Simulation summary

Y3AsSe2 (Immm) by r²SCAN => elastic tensor component C44 32.5 GPa, elastic tensor component C55 83.1 GPa, elastic tensor component C66 32.8 GPa
monoclinic NiPd3Pt4 (C2/m) by r²SCAN => Ni 3d PDOS at E_F (states/eV/Ni atom) 1.63, Pd 4d PDOS at E_F (states/eV/Pd atom) 1.16, Pt 5d PDOS at E_F (states/eV/Pt atom) 1.11